Au6Cu11Na2 in R-3m, rhombohedral
functional: DFT-r2SCAN
magnetization M: 0.00 Bohr magnetons per atom

GaCoFe in P63/mmc, hexagonal
functional: DFT-PBE
ΔH_f: -0.12 eV/atom

cubic perovskite NiTlF3
functional: DFT-r2SCAN
theoretical density: 7.84 g/cm3
decomposition energy ΔE_d (compound minus competing phases): -7 meV/atom
cohesive energy: 4.02 eV/atom

Sn3Li4Se5 in R-3m, rhombohedral
functional: HSEsol
calculated minimum direct band gap: 0.52 eV
theoretical density: 4.87 g/cm3
decomposition energy ΔE_d (compound minus competing phases): 44 meV/atom